LC-ωPBE-D3(BJ)/SMD//B3LYP-D4 run on aqueous cleavage of the Ge-O bond of Ge(GeH3)3-OH (a cluster model of germanium) by OH⁻, 3 further explicit waters, etchant at 1 mol/L, associative path (remark: this method missed its lab check; the change with temperature is unreliable; rough, as its top isn't a saddle) finished: per-bond log10 TST rate (rate in s⁻¹) for 1 M etchant at T = 80 °C = 5.3
r²SCAN with a full core hole run on amorphous InGaZnO_x (In/Ga/Zn molar ratio 2/3/1), O atom (neighbours In at 2.08 Å (which has 6 O), In at 2.16 Å (6 O), In at 2.18 Å (6 O)), defect-free, quenched sample 1, 1 eV broadening, energy scale calibrated to ZnO's measured peak (remark: such values missed their lab check; a learned potential made the glass) finished: oxygen K-edge photoabsorption onset (defined by σ reaching 0.25 Mb) = 531.12 eV, O K-edge absorption centroid position in the 528–548 eV window = 537.86 eV, O K-edge XANES peak energy (peak 1 of 2) = 532.6 eV, O K-edge absorption peak energy (2nd of 2 peaks) = 536.9 eV
transition-state theory on HSE06-D3(BJ)//r²SCAN+rVV10 run on bare InAs(110), etch step *InBr2 + Br2(g) → *InBr2-Br + Br (on 1 As), where Br is shared with In (Br2 splitting its Br-Br bond; once the site has reacted with 2 Br2), 1.57 nm² cell (remark: not checked against measurements; a higher saddle may lie on the way; a lower path may exist; the saddle covers only a later part of the step; the saddle may be that of another motion) finished: log10 of the rate constant of crossing the barrier in s⁻¹ from the start of the path, 25 °C = 4.7, log10 of the rate constant of crossing the barrier in s⁻¹ from the start of the path, 250 °C = 8.0, log10 of the rate constant of crossing the barrier in s⁻¹ from the start of the path, 600 °C = 9.7
LAK on r²SCAN geometries run on amorphous InGaZnO_x (In/Ga/Zn molar ratio 1/1/4), Zn atom (neighbours O at 1.90, 1.94 and 1.99 Å; H at 1.75 Å; nearest metal Zn at 2.83 Å; 1.75 Å from the defect) at an O vacancy holding one H (charge 0; as H on metal; the missing O was bonded to 1 In and 2 Zn; nearest metals Zn at 1.8 Å, Zn at 1.9 Å, In at 2.5 Å, Zn at 2.8 Å and In at 3.0 Å) (remark: a learned potential made the glass; this form is never the stable one in HSE06) finished: atomic s spin population ρ_s in the PAW sphere = 0.002 electrons, α minus β p-electron population in the atom's PAW sphere = 0.004 electrons, local d spin magnetization in the PAW sphere = 0.006 electrons
PBEsol ΔSCF on HSE06 geometries run on bilayer of a-HfO2 on top of a-In3GaZn2O8, Ga atom (bonded to 1 H at 1.69 Å and 3 O at 1.79 to 1.85 Å; bonded to the added H; 1.0 Å into the amorphous In3GaZn2O8 from the interface) at an O vacancy with added 2 H (charge +2; 0.4 Å into the amorphous In3GaZn2O8 from the interface) in a stack (remark: atoms' shifts narrowly missed their lab check; one small model of the interface) finished: gallium 2p binding energy minus its average over the interior of the amorphous In3GaZn2O8 lacking the defect = 0.85 eV, initial-state contribution to the Ga 2p core-level shift relative to the mean line position inside defect-free amorphous In3GaZn2O8 = 1.13 eV, screening contribution to the Ga 2p binding-energy shift with respect to the average inside the a-In3GaZn2O8 without the defect = -0.28 eV
rev-vdW-DF2//r²SCAN+rVV10 run on α-cristobalite SiO2(101) with 4.9 single silanols per nm², reaction O-AlMe2* + Me2NNH2 → O-AlMe(NHNMe2)* + CH4 (co-reactant's ligand exchange; following O-H* + AlMe3 → O-AlMe2* + CH4; the grafted Al is bonded to one O and one OH of the surface), 1.63 nm² cell (remark: not checked against measurements; includes a rearrangement of the surface) finished: pre-reaction adsorption energy (negative = energetically favorable) = -1.14 eV
PBEsol on r²SCAN geometries run on Os (space group P63/mmc), antimony on a lattice site (Sb_Os) (remark: not checked against measurements) finished: dissolution energy of Sb, referenced to bulk Sb = 2.30 eV
HSE run on oxygen vacancy (V_O) close to the interface of arsenic-terminated GaAs(001) with Al2O3, 4.7 Å into the amorphous Al2O3 from interface 1, the upper As-terminated (001) face of GaAs against Al2O3, at a site bonded to 2 Al (remark: one site in one model; one charge is only metastable; a lower structure may be missing; this method missed its lab check; includes rebonding) finished: ΔQ between the relaxed geometries of charge states +2 and 0 = 19.8 amu^½ Å
r²SCAN+rVV10 run on polar orthorhombic (Pca21) ZrO2 with Ba on 6.25% of the cation sites and Nb on 12.5% of the cation sites, stress-free, one quasi-random Zr26Nb4Ba2O64 cell, uniform polarization reversal with the polar and spacer layers swapping roles finished: average anion displacement during polarization switching, measured against the cations = 0.544 angstrom, average dynamical charge per anion along the switching path = -1.95 e
DD-PBE0 on HSE06 geometries run on Ge, interstitial titanium atom (Ti_i), at the measured lattice, charge +2, spin 1, about C3v symmetry, nucleus: Ge with 4 Ge at 2.44 to 2.45 Å, 6.18 Å from the atom with the most spin, mean of 3 alike (remark: the isotropic part lacks core polarization) finished: isotropic ⁷³Ge hyperfine constant = -1.90 MHz, anisotropic ⁷³Ge hyperfine coupling constant b (A∥ = a + 2b) = -0.09 MHz
HSE06 at r²SCAN's lattice run on AlN, hydrogen-calcium pair (H_i–Ca_Al), charge 0, Cs symmetry finished: length of the defect's H-N bond = 1.021 angstrom, H···N distance from the defect H atom to the nearest acceptor it points toward = 2.111 angstrom
HSE06 on r²SCAN geometries run on amorphous In-Zn mixed oxide with a molar In-to-Zn ratio of 1:1, O atom (bonded to 2 In and 2 Zn; 3.21 Å from the defect) at an O vacancy with one H 4.6 Å away (charge -1; as H on metal; the missing O was bonded to 3 In and 1 Zn; the metals nearest to the vacant site are In at 1.7 Å, In at 2.3 Å, In at 2.5 Å, In at 2.5 Å and Zn at 3.5 Å) (remark: such values missed their lab check; a learned potential made the glass; it may ionize in a larger cell; metals trap two of the electrons, and in HSE06 such forms are almost never as stable as charge +1; the sign means little, as η is near 1) finished: C_Q (e²qQ/h) of ¹⁷O = 1.41 MHz
ωB97M-V//r²SCAN+rVV10 run on Hf(NMe2)4 adsorbed on hydroxylated monoclinic ZrO2(-111), with 2.3 terminal OH, 2.3 bridging OH and 2.3 H2O per nm², coverage 0.75 per nm², reacted: HfC8H25N4 (with H from the surface, on O and Zr) (remark: not checked against measurements; other products may be lower) finished: reactive adsorption energy from the gas (negative if exothermic) = -3.61 eV
r²SCAN run on Zn2SnO4 (P4122) with Ti on 6.25% of the Zn sites (1.5×10²¹ cm⁻³), periodic array of neutral dopants, site beside 6 O, at the undoped r2SCAN lattice, site symmetry 2 (remark: the same calculation in HSE06 missed its lab check) finished: [m_opt(SOC) − m_opt(no SOC)]/m_opt(no SOC) for the rigid-band pristine host with the same number of electrons = 0.0 %
LDA run on Pca2₁ Hf0.5Zr0.5O2 with 12.5% Ce on the cation sites, clamped to the polar phase's (111) plane at 0% biaxial strain, in its own lowest orientation, one quasi-random Hf14Zr14Ce4O64 cell (remark: not checked against measurements) finished: min(a_pc, b_pc, c_pc) = 5.057 angstrom, intermediate-length cell edge in the pseudocubic setting = 5.082 angstrom, longest pseudocubic axis = 5.224 angstrom
B3LYP-D4/C-PCM run on third transition state in the aqueous cleavage of the Si-Ge bond of Si(OH)-Ge at a corner of a ten-atom cage cut from silicon and capped with H, as on a (111) face, with Si elsewhere (a cluster model of SiGe) by HF, 3 further explicit waters, etchant at 1 mol/L, associative path; at this point: H transfer finished: d(Si–Ge) for the bond to the leaving group = 3.933 angstrom, abs(ν_imag) = 1080 cm⁻¹
r²SCAN on HSE06 geometries run on 3C-SiC (space group F-43m), Ga on Si's site, 3C polytype, charge 0, spin 1/2, about C3v symmetry, nucleus: C with 3 Si at 1.85 to 1.87 Å and 1 Ga at 1.98 Å, 3.29 Å from the atom with the most spin, mean of 3 alike finished: Voronoi spin population of the atom = 0.044 electrons
PBEsol on rescaled r²SCAN geometries run on TaP (space group I41md), freestanding 0.57-nm-thick (001)-oriented thin film, 4 atomic layers, unlike faces with the top one Ta-terminated, with 9 O atoms/nm² adsorbed in an ordered layer on the top face, 300 K, current along the less conductive in-plane <100> axis (remark: not checked against measurements) finished: ballistic conductance normalised to width = 3.02 G₀/nm, specific ballistic conductance G_b/A = 0.413 ×10¹⁵ S/m², per-area ballistic conductance ratio (G/A)/(G/A)_bulk = 8.10, conductivity normalised by its bulk value at the same constant τ = 6.73
DD-RSH-CAM run on Mg3CdTe4 (space group P-43m), Co on Mg's site, an ordered alloy finished: nearest-neighbour Co–Te distance, charge state 0 = 2.73 angstrom, magnitude of the Co displacement from its lattice site for defect charge 0 = 0.01 angstrom
RPBE run on a regular Si-N bond near the interface of nitrided SiO2 on the polar faces of 4H-SiC, 1.6 Å into the amorphous SiO2 from interface 1, the Si face, (0001), of 4H-SiC against nitrided SiO2, total charge 0, reaction: Si-N + H2O → Si-OH + H-N (remark: one path at one site in one model; may include a change elsewhere in the stack; not checked against measurements) finished: E_a,fwd = 1.52 eV, barrier height for the reverse reaction = 0.89 eV, energy change of the reaction (products minus reactants) = 0.63 eV
ωB97M-V/C-PCM//B3LYP-D4 with no outer waters and a literature proton hydration energy run on the aqueous equilibrium [Sb(H3SiO4)(OH)2] + H2O ⇌ [Sb(H2SiO4)(OH)2(H2O)]⁻ + H⁺, ligand, in any protonation state: silicate (remark: the same calculation in ωB97M-V/SMD missed its lab check) finished: pK_a at 25 °C = 12.1
HSE run on ZnO, vacancy-sulfur pair (V_O–S_O), charge +1, spin 1/2, about Cs symmetry, nucleus: O with 4 Zn at 1.93 to 2.00 Å, 3.71 Å from the atom with the most spin, mean of 2 alike (remark: this charge is never the stable one) finished: ¹⁷O A-tensor eigenvalue of smallest magnitude = -9.39 MHz, ¹⁷O HFC principal value A_ii (second largest in magnitude) = -9.42 MHz, largest-magnitude principal value of the ¹⁷O hyperfine tensor = -19.7 MHz, core-polarisation term of the isotropic ¹⁷O HFCC = 2.64 MHz
HSE06 on r²SCAN geometries run on cubic SrTiO3 (Pm-3m) containing 2.1×10²¹ cm⁻³ substitutional Ta on Ti sites (12.5% site fraction), periodic array of neutral dopants, at the undoped r2SCAN lattice, no spin-orbit coupling (remark: not checked against measurements; forms that distort the whole host were lower; unreliable, as the coarse k-mesh may polarize the carriers falsely) finished: total magnetization per dopant atom = 0.19 Bohr magnetons, Ta local moment = 0.00 Bohr magnetons, spin moment on the atoms adjacent to Ta = -0.01 Bohr magnetons
binary-encounter-Bethe (BEB) theory on G0W0 levels//ωB97X-D3(BJ) run on gaseous TaCl4(NSi2H6), name: tetrachloro(disilylamido)tantalum (remark: not checked against measurements) finished: k_ion (Maxwellian electrons, k_BT = 2 eV) = 5.2e-16 m³/s, k_ion (Maxwellian electrons, k_BT = 3 eV) = 5.2e-15 m³/s, k_ion (Maxwellian electrons, k_BT = 5 eV) = 3.8e-14 m³/s, k_ion (Maxwellian electrons, k_BT = 10 eV) = 2e-13 m³/s